DFT results

crystal  space group  system  functional  remark  result
Co2CdF6  P-31m  (10-10) facet, t_film = 13.4 Å  HSEsol  -  electron affinity 3.44 eV
δ-Al3Ni2  P-3m1  Mn substituting for Al (6-fold site), 1 in 18  DFT (r2SCAN)  -  density of states within about 0.4 eV of the Fermi level 0.302 states/eV per atom; spin polarisation near the Fermi level 2.37 %; net spin moment of the cell 4.491 μB; largest spin moment on one atom 3.857 μB
Mo2Ti2SeTe7  P3m1  substitutional bismuth on the tellurium site (Bi(Te)) (site 2 of 7), 1 out of 21  hybrid DFT (HSE06)  doubtful: it includes the strain energy of another functional's geometry  substitution energy 1.65 eV
Nb3HfO6  R-3  substitutional lanthanum on the hafnium site (La(Hf)), 1 out of 4  hybrid DFT (HSE06)  -  substitution energy 1.88 eV
SnZnYb  P63mc  (10-10) facet, t_film = 15.9 Å  DFT (r2SCAN)  doubtful  density of states within about 0.2 eV of the Fermi level 2.760 states/eV per atom
SnZr3  Pm-3m  -  vdW-DF3-opt2  -  density of states within about 0.4 eV of the Fermi level 1.255 states/eV per atom
Cu4MoTaTi6  I4/mmm  -  DFT-PBEsol  -  energy of formation -0.05 eV per atom
In3Ga2AlGeSb5  Fmm2  far pair  DFT-PBEsol  -  interaction energy of the pair (negative for attraction) -0.066 eV
Zn2HgO3  Fdd2  -  optB88-vdW  doubtful: the gap is so narrow that the bands may be crossed or inverted  theoretical smallest direct gap 0.022 eV
RhCsSe2  R3m  (11-20) facet, t_film = 5.8 Å  DFT (r2SCAN)  -  mean distance to the nearest neighbour 2.706 Å; distance between the film's outermost nuclei 5.476 Å; shortest distance between two atoms 2.407 Å
Ti2GeN  R-3m  -  r2SCAN+rVV10  -  density of states within about 0.4 eV of the Fermi level 0.639 states/eV per atom
Ru2BaO6  P-31m  -  DFT (LDA)  doubtful: it includes the strain energy of another functional's geometry  energy of formation -1.76 eV per atom
Ti3Ir2CuGaAl2  Amm2  (010) surface, 12.4 Å film  DFT-PBEsol  -  work function 4.44 eV
W7Mo5  Cmmm  neutral Mo-on-W antisite (site 2 of 3), 24-atom cell  DFT (r2SCAN)  -  mean outward shift of the defect site's first shell of neighbours -0.002 Å; largest shift of a host atom 0.003 Å
Ni4Co3Fe2Mn  Pmm2  -  DFT-PBEsol  doubtful  density of states within about 0.4 eV of the Fermi level 1.160 states/eV per atom; spin polarisation near the Fermi level -40.30 %; shear modulus (Hill average) 119.3 GPa; Young's modulus (Hill average) 302.8 GPa; largest spin moment on one atom 2.630 μB; energy of mixing from MnFe5Ni4 and MnCo5Ni4 in the Pmmm structure 0.480 meV/atom
Sn2Al3RhLa3  P31m  substitutional antimony on the tin site (Sb(Sn)), 1 out of 6  hybrid DFT (HSE06)  doubtful: it includes the strain energy of another functional's geometry  substitution energy -0.50 eV